Simulation summary

At the MS2 level, vacancy-ordered double perovskite Cs2SnBr6 (remark: doubtful: it includes the strain energy of another functional's geometry) shows an E_form of -1.44 eV per atom.
According to PW91, ordered Zn0.25Cd0.25Hg0.5S (space group #6) (3 + 3 superlattice) has an E_form of -0.54 eV per atom.
At the SevenNet-0 (machine-learned potential) level, ordered Mg0.25Zn0.25Cd0.5O (space group #123) (1 + 1 superlattice) shows an E_form of -1.43 eV per atom.
At the DFT (LDA) level, ordered Al0.5Ga0.5P0.5As0.5 (space group #156) (3 + 3 superlattice) (remark: doubtful: it includes the strain energy of another functional's geometry) shows an E_form of -0.44 eV per atom.
According to DFT (LDA), TaNbCN (space group P3m1) (remark: doubtful: it includes the strain energy of another functional's geometry) has an E_form of -1.06 eV per atom.
At the DFT-PBE level, AgNi2In (space group #123) shows an E_form of 0.02 eV per atom.
According to PET-OMat-S (machine-learned potential), NbW3 (space group #166) has an E_form of -0.04 eV per atom.
According to DFT-PBEsol, ordered In0.5Ga0.5P0.5Sb0.5 (space group #156) has an E_form of -0.10 eV per atom.